Calculated properties

Ga3Al2P4As(010) in Cm, No. 8 (5.8 Å slab) was studied in HSE06@PBE, where its electron affinity χ equals 4.81 eV. Within DFT-PBE, Ge5Si2C(11-20) in P3m1, No. 156 (3.8 Å slab) is found to have an electron affinity χ of 4.16 eV.